Computed values

reaction Cu(hfac)2(g) + 8 HCHO(g) → Cu(s) + 3 C2H2(g) + 12 CO(g) + 12 HF(g), hfac: hexafluoroacetylacetonate
functional: RPBE//rev-vdW-DF2
remark: this method missed its lab check, putting depositions too far uphill
ΔE<sub>el</sub> for the reaction: 3.63 eV
Gibbs free energy change at 200 °C for gaseous reactants and products each at 1 bar: -10.59 eV
Gibbs free energy change at 300 °C for gaseous reactants and products each at 1 bar: -13.33 eV
Gibbs free energy change at 400 °C for gaseous reactants and products each at 1 bar: -16.08 eV

reaction TiCpCl3(g) + 4 SiH2Cl2(g) → TiSi2(s) + CpH(g) + 2 SiCl2(g) + 7 HCl(g)
functional: r2SCAN+rVV10//rev-vdW-DF2
remark: this method missed its lab check, putting depositions too far uphill
ΔE<sub>el</sub> for the reaction: 9.98 eV
Gibbs free energy change at 200 °C for gaseous reactants and products each at 1 bar: 6.60 eV
Gibbs free energy change at 300 °C for gaseous reactants and products each at 1 bar: 5.94 eV
Gibbs free energy change at 400 °C for gaseous reactants and products each at 1 bar: 5.28 eV

reaction Ni(CH2CHCH2)Cp(g) + 2 chd(g) → Ni(s) + 10/3 C6H6(g) + 3 H2(g), chd: 1,3-cyclohexadiene
functional: RPBE//rev-vdW-DF2
remark: this method missed its lab check, putting depositions too far uphill
ΔE<sub>el</sub> for the reaction: -1.82 eV
Gibbs free energy change at 200 °C for gaseous reactants and products each at 1 bar: -4.10 eV
Gibbs free energy change at 300 °C for gaseous reactants and products each at 1 bar: -4.46 eV
Gibbs free energy change at 400 °C for gaseous reactants and products each at 1 bar: -4.83 eV

reaction Pt(CH3)3Cp(g) + 23/2 O2(g) → Pt(s) + 8 CO2(g) + 7 H2O(g)
functional: optB88-vdW//rev-vdW-DF2
remark: this method missed its lab check, putting depositions too far uphill
ΔE<sub>el</sub> for the reaction: -49.18 eV
Gibbs free energy change at 200 °C for gaseous reactants and products each at 1 bar: -50.06 eV
Gibbs free energy change at 300 °C for gaseous reactants and products each at 1 bar: -50.31 eV
Gibbs free energy change at 400 °C for gaseous reactants and products each at 1 bar: -50.57 eV

reaction Co(iPr-amd)2(g) + 2 SiH3N(CH3)2(g) → CoSi2(s) + 4 CH2CNCCH(g) + 2 CH3NCH2(g) + 15 H2(g), iPr-amd: N,N'-diisopropylacetamidinate
functional: optB88-vdW//rev-vdW-DF2
remark: this method missed its lab check, putting depositions too far uphill
ΔE<sub>el</sub> for the reaction: 23.52 eV
Gibbs free energy change at 200 °C for gaseous reactants and products each at 1 bar: 7.99 eV
Gibbs free energy change at 300 °C for gaseous reactants and products each at 1 bar: 5.45 eV
Gibbs free energy change at 400 °C for gaseous reactants and products each at 1 bar: 2.87 eV